Simulation summary

Th5GeSe4(010) surface (space group Immm, #71); DFT-r2SCAN; nitrogen adsorption energy calculated with the r²SCAN functional: -1.35 eV
CaLaNi2 (space group Amm2), (011) surface, slab: large; DFT-r2SCAN; nitrogen adsorption energy calculated with the r²SCAN functional: -1.97 eV; oxygen adsorption energy calculated with the r²SCAN functional: -2.42 eV; r²SCAN adsorption energy difference ΔE_N* − ΔE_O*: 0.451 eV
Cu2MnGeSe4(210) surface (space group Pmn21, #31), slab: large; DFT-r2SCAN; nitrogen adsorption energy calculated with the r²SCAN functional: 2.01 eV
Zr2CuSb3(001) surface (space group P-4m2, #115), slab: large; DFT-r2SCAN; nitrogen adsorption energy calculated with the r²SCAN functional: 0.00 eV
Mn2ZnN(001) surface (space group Cmcm, #63), slab: large; DFT-r2SCAN; nitrogen adsorption energy calculated with the r²SCAN functional: -0.26 eV; oxygen adsorption energy calculated with the r²SCAN functional: -0.65 eV; r²SCAN adsorption energy difference ΔE_N* − ΔE_O*: 0.385 eV
Fe6Ga2B(111) surface (space group Fm-3m, #225), slab: large; DFT-r2SCAN; nitrogen adsorption energy calculated with the r²SCAN functional: -0.35 eV; oxygen adsorption energy calculated with the r²SCAN functional: -0.96 eV; r²SCAN adsorption energy difference ΔE_N* − ΔE_O*: 0.611 eV
NbGaGe(010) surface (space group Fdd2, #43), slab: large; DFT-r2SCAN; nitrogen adsorption energy calculated with the r²SCAN functional: -1.07 eV
Ti6Ni2N (space group C2/m, #12); DFT-r2SCAN (remark: −4.47 eV and −3.53 eV on other faces); nitrogen adsorption energy calculated with the r²SCAN functional: -2.99 eV
Y3FeGe3 (space group C2/m), (010) surface, slab: large; DFT-r2SCAN; nitrogen adsorption energy calculated with the r²SCAN functional: -2.42 eV
HoTaN2 (space group Pnma); DFT-r2SCAN (remark: −2.28 eV and −1.72 eV on other faces); nitrogen adsorption energy calculated with the r²SCAN functional: -1.83 eV
BaMn2As2(100) surface (space group I4/mmm, #139), slab: large; DFT-r2SCAN; nitrogen adsorption energy calculated with the r²SCAN functional: -0.41 eV